{"compound": "near-interfacial V_O defect with one F atom added, a-Al₂O₃ on a-SiO₂", "system": "5.2 Å into the a-Al₂O₃ from interface 1", "method": "HSE06", "remark": "one site in one model; the glass itself may hold the carrier; includes a wider rearrangement of the stack; this method missed its lab check", "transition level above valence band of amorphous Al2O3 (+1/-1) [eV]": 5.11}
{"compound": "oxidation of SiH₂(SiH₃)-H at its Si-H bond by H₂O₂ with F⁻ ions in aqueous solution (cluster model of Si)", "system": "+3 explicit H2O, [preassociated etchant] = 1 M, stepwise oxidation", "method": "r2SCAN-D4/SMD//B3LYP-D4", "remark": "this method missed its lab check", "Gibbs energy barrier at 25 °C (largest rise from the reactants or any minimum reached first) [kJ/mol]": 81.3, "log10 of the Eyring rate per bond in s⁻¹ (25 °C, 1 mol/L of preassociated etchant)": -1.4}